According to GGA-PBE, a (11-20) slab of alpha-germanium(II) telluride (6.2 Å thick film) (remark: doubtful: it includes the strain energy of another functional's geometry) has a surface energy of 0.36 J/m2.
According to SevenNet-l3i5 (machine-learned potential), a (110) slab of Li2PtSb in F-43m (4.5 Å thick film) has a surface energy of 0.46 J/m2.
According to GGA-PBEsol, a (100) slab of Ir2NiSi6 in I4/mmm (5.9 Å thick film) has a surface energy of 1.57 J/m2.
According to GGA-PBE, a (11-20) slab of ilmenite-type lithium metaarsenate (9.6 Å thick film) (remark: doubtful: it includes the strain energy of another functional's geometry) has a surface energy of 0.82 J/m2.
At the PET-OMat-S (machine-learned potential) level, a (010) slab of Si6C3SnGe2 in Cm (16.2 Å thick film) shows a surface energy of 1.15 J/m2.
According to r2SCAN+rVV10, a (010) slab of AgGaSeTe in Cm (4.0 Å thick film) (remark: doubtful: it includes the strain energy of another functional's geometry) has a surface energy of 0.37 J/m2.
At the CHGNet 0.3.0 (machine-learned potential) level, the (110) surface of anatase-type SnO2 in I41/amd (4.3 Å film) shows a surface energy of 1.17 J/m2.
At the GGA-PBE level, the (010) surface of Cd2ZnS2Se in Imm2 (12.2 Å film) (remark: doubtful: it includes the strain energy of another functional's geometry) shows a surface energy of 0.36 J/m2.